Simulation summary

Q: What does LAK ΔSCF on r²SCAN geometries give for an O atom (of a hydroxyl; neighbours Ga at 2.01 Å (which has 5 O), Zn at 2.01 Å (4 O), Zn at 2.10 Å (5 O); H at 0.971 Å; 0.97 Å from the defect) at interstitial H (charge +1; as a hydroxyl; nearest metals Ga at 2.4 Å, Zn at 2.4 Å, Zn at 2.5 Å, Zn at 2.8 Å and Ga at 2.9 Å) in amorphous InGaZnO4 (remark: a learned potential made the glass; without the cell's charged background, about 0.2 eV higher per unit of positive charge)?
A: The O 1s BE shift vs. mean O BE of the defect-free film is 1.62 eV.

Q: What does r²SCAN+rVV10 give for a freestanding (001)-oriented ZrO2 thin film 6 cation layers thick, cut from the ferroelectric orthorhombic Pca2_1 phase (polar axis c, with 1 × (NH2⁻ added on the positive face and H⁺ added on the negative face) per 27 Å² cell) (remark: not checked against measurements; sensitive to the arrangement of H)?
A: The vacuum level on the side the polarization points toward minus that on the opposite side is -1.36 eV.

Q: What does LAK on r²SCAN geometries give for an H atom (of a hydroxyl; nearest O at 0.971 and 2.23 Å; its O has Ga at 1.95 Å (which has 5 O), In at 2.09 Å (6 O), In at 2.49 Å (6 O)) at interstitial H (charge +1; as a hydroxyl; nearest metals Ga at 2.5 Å, Ga at 2.6 Å, In at 2.7 Å, In at 3.0 Å and In at 3.0 Å) in amorphous oxide of In and Ga in the atomic ratio 1:1 (remark: such values missed their lab check, which had only other elements; a learned potential made the glass)?
A: The C_Q(²H) is 0.276 MHz and the asymmetry parameter η of the electric field gradient tensor is 0.06.

Q: What does ωB97M-V//PBE0-D3(BJ) give for the gas-phase reaction SF4 → SF3 + F (remark: not checked against measurements)?
A: The DH_298 (bond dissociation enthalpy) is 396.3 kJ/mol, the ΔrG (298 K, 1 bar) is 348 kJ/mol, the ΔrG (500 K, 1 bar) is 316 kJ/mol and the ΔrG (700 K, 1 bar) is 283 kJ/mol.

Q: What does ωB97X-D3(BJ) give for the gas-phase reaction of Zn(C2H5)2 with HN(CH3)2 to form Zn(N(CH3)2)(C2H5) by proton transfer and C2H6 elimination?
A: The Zn–N internuclear separation for the new bond in the first-listed product is 1.82 Å, the MBO(Zn–N) for the new bond in the first product is 0.98, the Hirshfeld charge of Zn in the first product is 0.50 e, the length of the new hydrogen–carbon bond in the second reaction product is 1.10 Å and the MBO(H–C) for the new bond in the second product is 0.98.

Task: estimate the PBE0-D3(BJ)//ωB97X-D3(BJ) result for the gas-phase dissociative electron attachment e⁻ + Zr(CH2Ph)Cl3 → ZrCl3 + CH2Ph⁻ (remark: not checked against measurements).
Answer: thermodynamic threshold energy at 0 K 1.82 eV

Q: What does r²SCAN give for the symmetric tilt grain boundary (301)[010] of C11b-type WSi2 (remark: not checked against measurements)?
A: The EGB is 1.831 J m⁻² and the area-normalised excess volume is 0.32 Å.

Task: estimate the harmonic transition-state theory on RPBE//rev-vdW-DF2 result for the elementary step Al(CH3)3Cl* + * → Al(CH3)3* + Cl* on Cu(111) (remark: only an estimate, as no saddle converged).
Answer: log10 of the forward rate coefficient in s⁻¹ at 200 °C 11.6, log10 of the forward rate coefficient in s⁻¹ at 300 °C 11.8, log10 of the forward rate coefficient in s⁻¹ at 400 °C 12.0 and log10 of the reverse rate coefficient in s⁻¹ per surface site at 300 °C, for unit coverages of the reacting species 12.8

Task: estimate the LC-ωPBE-D3(BJ)/SMD//B3LYP-D4 result for OH⁻-mediated Si–O bond scission in the SiO2 model cluster Si(OH)2F-OSi(OH)3 in water (4 further explicit waters, etchant at 1 mol/L, associative path) (remark: this method missed its lab check).
Answer: free energy of the pre-reaction complex with respect to the isolated reactants at 25 °C -32.2 kJ/mol, ΔG_TS1 referenced to the separate reactants (Si–O bond making and H transfer, T = 25 °C) -9.7 kJ/mol, G_rel of the intermediate (adduct, 25 °C, separated reactants as reference) -38.2 kJ/mol, G_rel(TS2) at 25 °C (Si–O bond rupture, isolated reactants = 0) 0.4 kJ/mol and G_rel of the product complex (25 °C, reference: infinitely separated reactants) -25.9 kJ/mol

Task: estimate the rev-vdW-DF2//r²SCAN+rVV10 result for the removal of one surface atom as PCl3(g) on initially bare InP(110) surface at HCl coverage of 6.1 nm⁻² (1.47 nm² cell) (remark: not checked against measurements; a rebuilt layer, which a real surface needn't reach; an upper bound).
Answer: E_rem, lowest value among the sites found, any ligands sourced from the surface 3.69 eV

Q: What does ωB97M-V//ωB97X-D3(BJ) give for the gas-phase dissociative electron attachment e⁻ + ZrCp2Me → ZrCp2 + CH3⁻ (remark: not checked against measurements)?
A: The thermodynamic threshold energy at 0 K is 2.90 eV.

Q: What does r²SCAN+rVV10 on r²SCAN geometries give for a single interstitial Ni atom in a-CaMgSi2O6 (mean over cells' lowest sites) (remark: not checked against measurements; a learned potential made the glass; charge or spin leaves the guest in some cells; inside a band)?
A: The charge-state transition level (3+/2+) referenced to the VBM is -0.53 eV.